1. Ni<sub>3</sub>Mo<sub>2</sub>P (space group R-3m, rhombohedral), pair: Ni P: PET-OMATPES, in a cluster expansion on structures that the potential relaxed and DFT didn't order–disorder transition temperature from an MLIP-based cluster expansion 1600 K, onset temperature of the fully disordered phase (ML-potential cluster expansion) 1790 K, antisite concentration at 1000 K from a cluster expansion fitted to a machine-learned potential 0.1 %, ordering energy ΔE<sub>ord</sub> (CE trained on ML potential energies) 107 meV atom⁻¹